Calculated properties

As1 Mn3 Ni12 (100) in Im-3m
functional: r²SCAN
surface energy: 2.3 J/m²

Cs2 Mn1 S2 in Ibam
functional: HSE
calculated band gap: 3.5 eV

δ′-Ti2N in I41/amd
functional: r²SCAN
surface energy of the lowest termination of the easiest face: 2.06 J/m²
work function of the lowest termination of the easiest face: 3.58 eV

Mn2 N2 Ni1 in I4/mmm
functional: r²SCAN
magnetic moment: 0.0 μB per atom